Simulation summary

formula, symmetry, system, functional, remark, result
NiNbGe₂ (nickel niobium germanide), P4/nmm, spins ferromagnetic, DFT-LDA, doubtful, volume 14.4 A^3/atom
KrF3, P21/c, at 1 GPa, GW (G₀W₀@PBEsol), -, calculated Eg^dir 6.257 eV
intermetallic V₂Au, C2/m, +0.5% biaxial strain in the (100) plane, DFT (PBEsol), -, electronic density of states near the Fermi level (within about 0.2 eV) 0.988 states/eV per atom; strain energy Es 0.538 meV/atom; ⟨σ∥⟩ (tension positive) 1.240 GPa
Sn5S2Se2Te, R3m, at 1 GPa, MS0, doubtful: the cell may not be fully relaxed, volume 26.3 A^3/atom
intermetallic FeGa₅, I4/mcm, -, DFT (PBEsol), -, volume 15.5 A^3/atom
Mg₄Sn₃GeAs₈, P1, +1% uniaxial strain along [001], PET-OMat-S (machine-learned potential), -, volume 28.0 A^3/atom
intermetallic Sc₂Co₃In, P6₃/mmc, -, DFT (PBEsol), -, second-order elastic constant C13 95.14 GPa; second-order elastic constant C33 154.3 GPa; second-order elastic constant C44 21.43 GPa; highest spin magnetic moment among all atomic sites 0.835 μ_B; Poisson's ratio from the Hill-averaged bulk and shear moduli 0.370; longitudinal sound velocity vl (polycrystalline) 4.962 km s⁻¹
HfZrV₆Ge₄ (hafnium zirconium vanadium germanide), Amm2, "+2.4% biaxial strain in the (001) plane, other dimensions held", r2SCAN meta-GGA, -, average nearest-neighbor distance 2.633 Å; shortest bond length from V to its first coordination sphere 2.603 Å; maximum first-shell bond length around vanadium 3.414 Å